crystal, symmetry, system, theory, result, experimental value
triclinic CuWO4, P-1, (001) surface, DFT (r2SCAN), adsorption energy of whole H2 in r2SCAN -0.06 eV, -
cadmium diarsenide (CdAs2), P4_12_12, -, hybrid DFT (HSE06), theoretical band gap 1.5 eV, CdAs2 (I4122): band gap 1.0 eV (298 K)
beta-MgMoO4, C2/m, Hf on Mg's site, "r2SCAN, against HSE06's band edges", "defect's donor level, below the conduction-band bottom 1.08 eV; defect's acceptor level, above the valence-band top 4.76 eV", -
pyrochlore manganese pyroantimonate, -, -, DFT (r2SCAN), formation energy -1.7 eV/atom, -
Mo5C2, C2/c, interstitial H, DFT (r2SCAN), binding energy of one added H atom 0.32 eV; volume that one added H atom takes up 1.5 Å³; change of the cell's net moment with one H atom added 0.00 μB, -
ZnAlSbTe, Pmn2_1, -, "the study of doping limits (r2SCAN+rVV10, against HSE06's band edges)", p-type doping limit above the valence-band top 0.06 eV; n-type doping limit below the conduction-band bottom 0.86 eV, -
Sr2Bi2O5, P2_1/m, -, hybrid DFT (HSE06), theoretical band gap 3.3 eV, -
barium tetragermanate (BaGe4O9), P321, neutral oxygen vacancy, DFT (r2SCAN), change of the net moment by a vacancy 0.00 μB, -
Hf6BeSb2, P-62m, -, DFT (PBEsol), density 12.27 g/cm³; energy above competing phases -71 meV/atom; states at Fermi level 0.37 per eV per atom, -
Hf3Al2, P4_2/mnm, -, DFT (r2SCAN), density 10.00 g/cm³; energy above competing phases 37 meV/atom; cohesive energy 5.63 eV/atom; states at Fermi level 0.92 per eV per atom, density 9.941 g/cm³ (X-ray)
NiGeO3, R-3, -, r2SCAN+U+rVV10, largest atomic moment 1.69 μB; magnetisation 0.00 T; lead of parallel spins over the best other order -3 meV per magnetic atom, -
spinel HgAl2S4, -, -, "the study of doping limits (r2SCAN, against HSE06's band edges)", n-type doping limit below the conduction-band bottom 0.28 eV; p-type doping limit above the valence-band top 1.17 eV, -
Mg3ZnTe4, P-43m, lithium atom occupying a magnesium lattice site, "r2SCAN+rVV10, against HSE06's band edges", "defect's acceptor level, above the valence-band top 0.58 eV; defect's deepest level, from the nearer band edge 0.58 eV", -
UCo2, Fd-3m, -, DFT (PBEsol), magnetic moment 0.2 μB/atom, -
BaErCuS3, Cmcm, -, DFT (r2SCAN), bulk modulus 61 GPa, -
Pd4Au3, Immm, -, DFT (r2SCAN), adsorption energy of OH less that of OOH by r2SCAN -3.19 eV, -